{"compound": "Ni2PtFe3", "space_group": "P4/mmm, no. 123", "system": "(110) slab, 5.5 Å thick film", "method": "SevenNet-0 (machine-learned potential)", "surface energy σ [J m-2]": 1.85}
{"compound": "Hg3ZnTe4", "space_group": "R3m", "system": "(11-20) surface, 6.8 Å film", "method": "PBEsol+D3", "remark": "doubtful: it includes the strain energy of another functional's geometry", "surface energy σ [J m-2]": 0.44}
{"compound": "AgIn8", "space_group": "I4/mmm", "system": "(100) surface, 4.9 Å film", "method": "hybrid DFT (HSE06)", "remark": "doubtful: it includes the strain energy of another functional's geometry", "surface energy σ [J m-2]": 0.49}
{"compound": "PdV", "space_group": "P4/nmm, no. 129", "system": "(001) slab, 11.9 Å thick film", "method": "HISS", "remark": "doubtful: it includes the strain energy of another functional's geometry", "surface energy σ [J m-2]": 1.80}
{"compound": "Cu3Ag2", "space_group": "R-3m, no. 166", "system": "(10-11) slab, 9.4 Å thick film", "method": "EAM (force field)", "surface energy σ [J m-2]": 1.03}
{"compound": "Ta2WMo", "space_group": "P4/mmm", "system": "(110) surface, 6.8 Å film", "method": "PET-MAD-S 1.6 (machine-learned potential)", "surface energy σ [J m-2]": 2.99}
{"compound": "PdMnNb2", "space_group": "P4/mmm, no. 123", "system": "(110) slab, 6.1 Å thick film", "method": "DFT (PBEsol)", "surface energy σ [J m-2]": 2.28}
{"compound": "Ru3TaSi2", "space_group": "P4/mmm, no. 123", "system": "(110) slab, 8.2 Å thick film", "method": "hybrid DFT (HSE06)", "remark": "doubtful: it includes the strain energy of another functional's geometry", "surface energy σ [J m-2]": 2.36}
{"compound": "ZnHg3Se2Te2", "space_group": "R3m, no. 160", "system": "(11-20) slab, 11.0 Å thick film", "method": "r2SCAN+rVV10", "remark": "doubtful: it includes the strain energy of another functional's geometry", "surface energy σ [J m-2]": 0.22}
{"compound": "hexagonal triberyllium dinitride", "system": "(10-10) slab, 7.4 Å thick film", "method": "PET-OMat-S (machine-learned potential)", "surface energy σ [J m-2]": 1.65}
{"compound": "FrPbBi", "space_group": "Imm2", "system": "(010) surface, 7.2 Å film", "method": "optPBE-vdW", "surface energy σ [J m-2]": 0.24}
{"compound": "Ga2Cu2ScMg", "space_group": "P-3m1, no. 164", "system": "(11-20) slab, 4.2 Å thick film", "method": "DFT (PBEsol)", "surface energy σ [J m-2]": 1.41}
{"compound": "HfNiGe", "space_group": "P63mc", "system": "(10-10) surface, 10.6 Å film", "method": "DFT (PBEsol)", "surface energy σ [J m-2]": 2.44}
{"compound": "RhMo2V3", "space_group": "P4/mmm, no. 123", "system": "(110) slab, 6.4 Å thick film", "method": "MACE-MPA-0 (machine-learned potential)", "surface energy σ [J m-2]": 2.46}
{"compound": "AlZnAuSc", "space_group": "F-43m, no. 216", "system": "(110) slab, 4.5 Å thick film", "method": "DFT (PBEsol)", "surface energy σ [J m-2]": 1.31}
{"compound": "Pd3Rh", "space_group": "I4/mmm, no. 139", "system": "(100) slab, 3.9 Å thick film", "method": "HSE12s", "remark": "doubtful: it includes the strain energy of another functional's geometry", "surface energy σ [J m-2]": 1.57}
{"compound": "CuNiSr2", "space_group": "R3m, no. 160", "system": "(11-20) slab, 8.3 Å thick film", "method": "DFT (PBEsol)", "surface energy σ [J m-2]": 0.76}
{"compound": "TaCsSBr4", "space_group": "C2, no. 5", "system": "(100) slab, 5.6 Å thick film", "method": "vdW-DF-cx", "remark": "doubtful: it includes the strain energy of another functional's geometry", "surface energy σ [J m-2]": 0.14}
{"compound": "SnPb4S4Se", "space_group": "Cm, no. 8", "system": "(010) slab, 6.3 Å thick film", "method": "r2SCAN+SOC", "remark": "doubtful: it includes the strain energy of another functional's geometry", "surface energy σ [J m-2]": 0.41}
{"compound": "AlCsH2", "space_group": "Cmcm, no. 63", "system": "(100) slab, 5.9 Å thick film", "method": "PET-OMat-S+D3(BJ) (machine-learned potential)", "surface energy σ [J m-2]": 0.33}
{"compound": "Ta3NbV", "space_group": "C2/m", "system": "(100) surface, 19.8 Å film", "method": "DFT (r2SCAN)", "surface energy σ [J m-2]": 2.74}
{"compound": "CoFe2", "space_group": "P-6m2, no. 187", "system": "(11-20) slab, 4.9 Å thick film", "method": "DFT (PBEsol)", "remark": "doubtful", "surface energy σ [J m-2]": 3.09}
{"compound": "Cr2FeSe4", "space_group": "C2/m, no. 12", "system": "(010) slab, 7.2 Å thick film", "method": "DFT (PBEsol)", "surface energy σ [J m-2]": 0.85}
{"compound": "Mo2TiHfN4", "space_group": "C2/m, no. 12", "system": "(010) slab, 5.8 Å thick film", "method": "hybrid DFT (HSE06)", "remark": "doubtful: it includes the strain energy of another functional's geometry", "surface energy σ [J m-2]": 2.03}
{"compound": "HNiOCl", "space_group": "P63mc", "system": "(11-20) surface, 8.3 Å film", "method": "r2SCAN+rVV10", "surface energy σ [J m-2]": 0.66}
{"compound": "NiRu2Mo3", "space_group": "P-6m2, no. 187", "system": "(11-20) slab, 4.1 Å thick film", "method": "hybrid DFT (HSE06)", "remark": "doubtful: it includes the strain energy of another functional's geometry", "surface energy σ [J m-2]": 2.66}
{"compound": "BiAuCa2", "space_group": "Fm-3m, no. 225", "system": "(110) slab, 10.6 Å thick film", "method": "DFT (LDA)", "remark": "doubtful: it includes the strain energy of another functional's geometry", "surface energy σ [J m-2]": 0.66}
{"compound": "InAl2B2As5", "space_group": "Cm", "system": "(010) surface, 7.5 Å film", "method": "DFT (r2SCAN)", "surface energy σ [J m-2]": 0.66}
{"compound": "Au2Y", "space_group": "I4/mmm, no. 139", "system": "(001) slab, 8.9 Å thick film", "method": "vdW-DF3-opt2", "surface energy σ [J m-2]": 1.45}
{"compound": "SnNbHf", "space_group": "I4/mmm, no. 139", "system": "(100) slab, 4.0 Å thick film", "method": "hybrid DFT (HSE06)", "remark": "doubtful: it includes the strain energy of another functional's geometry", "surface energy σ [J m-2]": 2.05}
{"compound": "Ga5NiPdSr", "space_group": "Imm2, no. 44", "system": "(010) slab, 14.2 Å thick film", "method": "DFT (PBEsol)", "surface energy σ [J m-2]": 1.17}
{"compound": "ordered ZnS0.4Te0.6", "space_group": "I-4m2, no. 119", "system": "(100) slab, 4.1 Å thick film", "method": "DFT (r2SCAN)", "surface energy σ [J m-2]": 0.29}